DFT results

Within r2SCAN+rVV10//rev-vdW-DF2, the reaction CCHO* + O* → CCO* + OH* on Ru(10-11) (remark: the same calculation in rev-vdW-DF2 missed its lab check) is found to have an E_act vs. separately adsorbed reactants of 1.82 eV.